DFT results

Calculations on triclinic Ca₂AgF₆ (space group P1̄) with r²SCAN yield a mean Ag Bader volume of 15.1 Å³, a mean Ca Bader volume of 11.4 Å³ and a mean F Bader volume of 14.1 Å³.